crystal	symmetry	system	method	remark	result
adsorbate-free Rh (111) facet	-	surface Rh atom (bonded to 9 Rh, and to W of the adsorbate; 0.1 Å above the adsorbate-free surface's top heavy atom) beside the adsorbed product of the step WCl5 → WCl4* + Cl*, coverage 1.01 per nm²	r2SCAN on r2SCAN+rVV10 geometries	the product may have lower forms	Bader charge on Rh in the ground state -0.18 e; q_Bader(Rh) with the core hole (hole charge included) -0.29 e
VN	P-6m2	Rh migration by the interstitial mechanism	r2SCAN	-	QTAIM (Bader) net atomic charge of Rh at the saddle point -0.04 e; Rh magnetic moment at the saddle point 0 μ_B; saddle-point relaxation volume 23.9 Å^3; shortest Rh–N separation in the transition-state geometry 1.81 angstrom; shortest Rh–V separation in the transition-state geometry 2.01 angstrom
Ni2Si	Pnma, no. 62	Rh interstitial migration, axes b < a < c	r2SCAN	-	QTAIM (Bader) net atomic charge of Rh at the saddle point -1.00 e; Rh magnetic moment at the saddle point 0 μ_B; saddle-point relaxation volume 24.7 Å^3; shortest Rh–Si separation in the transition-state geometry 2.16 angstrom; shortest Rh–Ni separation in the transition-state geometry 2.26 angstrom
an extra Rh atom in amorphous Si4O5N2	-	charge 0, mean over cells	r2SCAN	a learned potential made the glass	Bader charge of Rh at the start of migration -0.07 e; net spin moment at the start of migration 1 μ_B; nearest-neighbor distance of Rh in the initial state of migration 2.03 angstrom; strain energy of the amorphous host at the initial state of the hop 2.91 eV